crystal & symmetry & case & functional & result \\
\hline
CoNi$_2$Cu & P2/m, monoclinic & (010) biaxial strain, ε = -2.4% & PBEsol & longest distance from Ni to its first shell of neighbours 2.489 Å \\
Ba$_2$YGaTe$_5$ & Cmc2$_1$, orthorhombic & -3.6% axial strain along [001] at fixed cross-section & CHGNet 0.3.0+D3(BJ) (machine-learned potential) & energy relative to the unstrained cell 3.624 meV/atom; uniaxial stress, positive in tension -0.969 GPa \\